Computed values

r2SCAN+rVV10 predicts that a film of SnSe(100) [Pnma] on trigonal BaMg2Sb2(0001) has a work of separation of 0.559 J/m², a minimum atom–atom distance between film and substrate of 2.71 angstrom and a potential step due to the interface dipole of 0.0485 eV.
r2SCAN+rVV10 gives P63/mmc Ho(0001) on I4/mmm Li2CN2(101) (remark: this method failed a lab check: work of separation) a work of separation of 0.725 J/m².
r2SCAN+rVV10 with HSE06 band edges gives a film of cubic ScNiSb(110) on cubic BaSnO3(110) a valence band lineup (ScNiSb measured from BaSnO3) of 3.58 eV and a conduction band lineup (ScNiSb measured from BaSnO3) of 1.36 eV.
r2SCAN+rVV10 predicts that a film of monoclinic La2SiO5(100) on tetragonal K2HgO2(101), coincidence cell 3 has a work of separation of 0.843 J/m², a minimum atom–atom distance between film and substrate of 2.44 angstrom and a potential step due to the interface dipole of 1.68 eV.
r2SCAN+rVV10 gives a film of orthorhombic K2PtS2(001) on tetragonal CuInS2(101) a work of separation of 0.383 J/m², a minimum atom–atom distance between film and substrate of 3.00 angstrom and a potential step due to the interface dipole of -2.77 eV.
HSE06 with r2SCAN's spin-orbit shift gives a bilayer with In2Se3-oct on top of PtTeS a theoretical band gap E_g of PtTeS of 1.23 eV and a theoretical band gap E_g of In2Se3-oct of 1.50 eV.
r2SCAN+rVV10 predicts that P63/mmc Tb(0001) on Pm-3m ThTe(111) has a minimum atom–atom distance between film and substrate of 3.09 angstrom and a Φ(Tb) − Φ(ThTe) of 0.544 eV.
r2SCAN+rVV10 with HSE06 band edges predicts that Fm-3m DyH2(111) on P63mc GaN(0001)A (remark: this method failed a lab check: a barrier's change between two metals on one substrate; 4f levels left out) has an n-type SBH of 1.12 eV and a p-type SBH of 2.08 eV.
r2SCAN+rVV10 with HSE06 band edges gives a film of cubic CdF2(110) on tetragonal CuGaS2(110) a valence band lineup (CdF2 measured from CuGaS2) of -4.10 eV and a conduction band lineup (CdF2 measured from CuGaS2) of -1.06 eV.
r2SCAN+rVV10 with HSE06 band edges predicts that the Zn(10-10)/single-layer SnSe contact (remark: this method failed a lab check: a barrier's change between two contacts, against spectra) has an n-type SBH of 0.762 eV and a p-type SBH of 0.783 eV.
r2SCAN+rVV10 gives a film of cubic YZn(111) on rhombohedral B(10-11) (remark: this method failed a lab check: work of separation) a work of separation of 3.93 J/m².
r2SCAN+rVV10 with HSE06 band edges predicts that a film of matlockite-type CaHBr(001) on cubic CdSe(100) has a valence band lineup (CaHBr measured from CdSe) of -1.98 eV and a conduction band lineup (CaHBr measured from CdSe) of 1.78 eV.
r2SCAN+rVV10 predicts that a film of tetragonal AgAlS2(101) on tetragonal BaTiO3(100) has a work of separation of 1.27 J/m², a minimum atom–atom distance between film and substrate of 1.76 angstrom and a potential step due to the interface dipole of 1.67 eV.
r2SCAN meta-GGA gives Ni4SnAs3 (P-6m2) an E_form of -0.26 eV/atom.
r2SCAN+rVV10 with HSE06 band edges predicts that a film of β-Zr2N2S(0001) on SiO2(101) [P41212] has a valence band lineup (Zr2N2S measured from SiO2) of 3.01 eV and a conduction band lineup (Zr2N2S measured from SiO2) of -3.11 eV.
r2SCAN+rVV10 predicts that F-43m AlSb(111)B on P63/mmc Al5C3N(0001) has a work of separation of 0.934 J/m², a minimum atom–atom distance between film and substrate of 2.10 angstrom and a potential step due to the interface dipole of 1.89 eV.